* Ba2AuAl7 (No. 115): r2SCAN colour CIELAB (L*) 82, colour CIELAB (a*) -1, colour CIELAB (b*) 0.00, colour CIELAB (C*) 1
* CsNaTcI6 (No. 149): r2SCAN+rVV10 distance to the next valence band of its spin 0.00 eV